Formula & Symmetry & Case & Functional & Magnetic moment [μB per atom] \\
\hline
Co4Pt5Cd & P4/mmm & - & r2SCAN & 1.00 \\
cubic RuPtPdCu & F$\bar{4}$3m & on the lattice of FePtPdCu & PBEsol & 0.39 \\
rhombohedral CrAs$_{2}$Se$_{6}$ & R3 & +0.8% biaxial strain in the (0001) plane & HSE06 & 0.22 \\
monoclinic Mn$_{3}$FePd$_{4}$ & P2/m & +1% biaxial strain in the (001) plane & r2SCAN & 2.12 \\